Simulation summary

According to LDA, an isolated sheet of AsSbSeTe2 has a calculated energy gap of 0.6 eV.
According to HSE06@PBE, GaAlN2 in Pm (+1.5% biaxial strain in the (100) plane, other dimensions held) has a calculated energy gap of 2.8 eV.
According to PBE+D3(BJ), monoclinic Ag-Cu-Al compound AgCu4Al5 in C2/m (under uniaxial strain of +3.6% in the [010] direction, other dimensions fixed) has a calculated energy gap of 0.0 eV.
According to PBE, orthorhombic ordered Hf0.25Ti0.75Si in Pmmn has a calculated energy gap of 0.0 eV.
At the PBE level, tetragonal ordered Hf0.5Zr0.5O2 in P-4m2 shows a calculated energy gap of 4.3 eV.
According to LDA, wurtzite CdS in P63mc (+2.4% biaxial strain in the (11-20) plane, other dimensions held) has a calculated energy gap of 0.8 eV. When unstrained CdS (hexagonal, P63mc) is measured, the band gap is 2.42 eV.
At the LDA level, an isolated sheet of ordered Sn0.5Ge0.5Se (strained +1.2% along both in-plane axes) shows a calculated energy gap of 0.8 eV.
According to r²SCAN, monoclinic ordered Si0.5Ge2.5N4 in Cc has a calculated energy gap of 3.3 eV.
According to r²SCAN, cubic V4Co7Ge6 (vanadium cobalt germanide) in Im-3m has a calculated energy gap of 0.0 eV.
According to PBE, GaAl2Sb3 in I-4m2 has a calculated energy gap of 0.7 eV.
At the HSE06@PBE level, ZnPbO2 in P4mm (+0.8% uniaxial strain along [110]) shows a calculated energy gap of 2.9 eV.
According to RPBE, hexagonal Nb-Al compound NbAl2 in P6222 has a calculated energy gap of 0.0 eV.